## diffusion of the interstitial F along the coincidence interface of C54 TiSi2(001) with Si-terminated 3C-SiC(111), supercell of 3:7 surface unit cells, 10.7° in-plane rotation, 1.6% and 1% strain applied to SiC, indexed with a < b < c
DFT-r2SCAN results
remark: this method missed its lab check; an idealized interface; some host atoms leave their sites in the lowest form
segregation energy from the same defect in bulk TiSi2 (negative if bound): -2.20 eV

## Ir(acac)(CO)₂ adsorbed on Ir(211) precovered with 2.2 Si per nm², 1.82 nm² cell, acac: acetylacetonate
RPBE//rev-vdW-DF2 results
remark: the same calculation in rev-vdW-DF2 missed its lab check on clean surfaces; it binds differently on the clean surface
change in adsorption energy from the clean surface (positive if weaker): 1.05 eV